First-principles data

We ran r²SCAN+rVV10 on Ag substituting for Ca in CaNbO3 [R3c] (1 in 6) and found that its D(E) averaged from about 0.4 eV below to about 0.4 eV above E_F is 0.294 states/eV per atom.
We ran DFT-r2SCAN on substitutional Ag on the Pd site (next to 1 Bi, 7 Pd and 3 Se) in Pd₄BiSe [C2/m, no. 12] (1 of 16 replaced) and found that its D(E) averaged from about 0.4 eV below to about 0.4 eV above E_F is 0.476 states/eV per atom.
When a neutral vacant Ta site (13-fold site) in a sheet of Ta₂Se (cell size N_atoms = 54) is calculated with DFT-r2SCAN, the thickness t measured between outermost atomic centres is 7.304 Å, the average outward displacement of the defect's nearest neighbors is -0.022 Å and the max. displacement of host atoms is 0.122 Å.
We ran DFT-PBEsol on substitutional Cu on the Au site in LaYAuZn [F-43m, no. 216] (1 of 8 replaced) and found that its substitutional energy is 1.30 eV.
We ran DFT (LDA) on LaAt₃ [Cmcm, no. 63] and found that its atomic volume is 40.3 Å3/atom.
When the Mg₅In(100) surface [Amm2, no. 38] (9.7 Å slab) is calculated with DFT-r2SCAN, the mean nearest-neighbour distance is 3.086 Å, the slab thickness d between the centres of the outermost atoms is 8.014 Å and the minimum distance between any two atoms is 3.043 Å.
When a film with its surfaces parallel to the (100) planes of SrPdAuAs₂ (thickness ≈ 9 Å, indices referred to the ordered cell, Cd substituted for the outermost Au) is calculated with HISS+SOC, the computed energy band gap is 0.00 eV.
When neutral Cu on the Mg site (next to 1 Cu, 12 Mg and 1 Y) in Mg₁₁YCu [C2/m, no. 12] (cell size N_atoms = 52) is calculated with DFT-PBEsol, the D(E) averaged from about 0.4 eV below to about 0.4 eV above E_F is 0.502 states/eV per atom.
We ran DFT-r2SCAN on LaPt₄Si [Cmmm, no. 65] and found that its D(E) averaged from about 0.4 eV below to about 0.4 eV above E_F is 0.385 states/eV per atom.
We ran r²SCAN+D4 on the Al₅P₂As₃(100) surface [C2, no. 5] (13.3 Å slab) and found that its E_vac − E_CBM is 4.54 eV.
We ran DFT-PBEsol on a film with its surfaces parallel to the (110) planes of Ti₄FeNi (thickness ≈ 8 Å) and found that its D(E) averaged from about 0.2 eV below to about 0.2 eV above E_F is 1.150 states/eV per atom.
When substitutional Cd on the Pd site in PdAl₂ [Fm-3m, no. 225] (1 of 16 replaced) is calculated with DFT-PBEsol (remark: doubtful), the D(E) averaged from about 0.4 eV below to about 0.4 eV above E_F is 0.329 states/eV per atom.